{"formula": "acetic acid adsorbed on fluorinated wurtzite ZnO(10-10), with 11.9 F per nm²", "case": "coverage 0.75 × 10¹⁴ cm⁻², molecular state", "xc": "r2SCAN+rVV10", "remark": "the surface is metastable, as it has a lower form", "minimum O-Zn distance between adsorbate O and surface Zn [angstrom]": 2.12, "shortest O-H···O hydrogen bond length, from the adsorbate's H to the acceptor [angstrom]": 1.39, "largest change in d(O–H) from the free to the adsorbed molecule [angstrom]": 0.111, "largest change in d(C–O) from the free to the adsorbed molecule [angstrom]": -0.077, "largest change in C–C bond distance upon adsorption [angstrom]": -0.014}